First-principles data

We ran TPSS on the (010) surface of Mg2ZnTe3 [Cc] (20.1 Å film) (remark: doubtful: it includes the strain energy of another functional's geometry) and found that its surface energy is 0.27 J m-2. When Ag5 Mg1 Pd6(010) surface [Cmmm] (slab thickness = 12.0 Å) is calculated with MS0 (remark: doubtful: it includes the strain energy of another functional's geometry), the surface energy is 1.27 J m-2. When Ga2 Mo2 Ti1(100) surface [P4/mbm] (slab thickness = 6.7 Å) is calculated with MACE-MPA-0 (machine-learned potential), the surface energy is 2.36 J m-2. We ran HSE06 on Cu1 Pt5(110) surface [C2/m] (slab thickness = 5.3 Å) (remark: doubtful: it includes the strain energy of another functional's geometry) and found that its surface energy is 1.99 J m-2. When the (010) surface of La2PdGe2 [C2/m] (6.6 Å film) is calculated with vdW-DF3-opt1 (remark: doubtful: it includes the strain energy of another functional's geometry), the surface energy is 1.36 J m-2. When C1 N3 Zr4(110) surface [P4/mmm] (slab thickness = 6.9 Å) is calculated with HSE06 (remark: doubtful: it includes the strain energy of another functional's geometry), the surface energy is 1.55 J m-2. When Cu1 V3(010) surface [Cmmm] (slab thickness = 9.7 Å) is calculated with PBEsol, the surface energy is 2.54 J m-2. When O4 Rh1 Ta1(001) surface [P2/c] (slab thickness = 7.7 Å) is calculated with BEEF-vdW (remark: doubtful: it includes the strain energy of another functional's geometry), the surface energy is 1.61 J m-2.